{"compound": "ZrNi2SiGe", "space_group": "P4/mmm", "system": "superlattice period 2 + 2", "method": "r2SCAN-L", "remark": "doubtful: it includes the strain energy of another functional's geometry", "formation energy [eV/atom]": -0.64}
{"compound": "Li3AgH4Se4", "space_group": "P2", "method": "optB88-vdW", "remark": "doubtful: it includes the strain energy of another functional's geometry", "formation energy [eV/atom]": -0.55}
{"compound": "ordered Ta0.5Nb1.5CoNi", "space_group": "I4mm", "system": "superlattice period 1 + 1", "method": "r2SCAN", "formation energy [eV/atom]": -0.04}
{"compound": "Sc3BiSeS", "space_group": "Pmmn", "system": "superlattice period 2 + 2", "method": "r2SCAN", "formation energy [eV/atom]": -1.51}